First-principles data

Compound  Symmetry  Case  Functional  Result
Zr27O49  P3m1  +0.8% biaxial strain in the (11-20) plane  HSE12  computed Eg^dir 1.030 eV
Sr2TaNO3  Immm, orthorhombic  at 8 GPa  r²SCAN  cell volume per atom 14.1 A^3/atom